{"compound": "SnZnBa", "space_group": "C2/m", "method": "DFT (PBEsol)", "remark": "without LO-TO splitting", "highest-frequency Γ mode without LO–TO splitting [cm^-1]": 153}
{"compound": "BeZnGe2P2As2", "space_group": "P1", "method": "DFT (r2SCAN)", "orientationally averaged effective hole mass (harmonic average) [mₑ]": 0.208, "maximum phonon frequency at Γ (simulation cell) [cm^-1]": 553.3, "mixing energy relative to BeGePAs and ZnGePAs in the Cc structure [meV per atom]": 9.319}
{"compound": "CsFrAt2", "space_group": "P4/mmm", "method": "optB86b-vdW", "minimum optical phonon frequency ω_min at the Γ point (imaginary modes negative) [cm^-1]": 30.39}
{"compound": "TiCo2Si2", "space_group": "I4/mmm", "system": "at the lattice parameters of Co2HfSi2", "method": "DFT (r2SCAN)", "ρλ along the c-axis [10⁻¹⁶ Ω m²]": 8.379}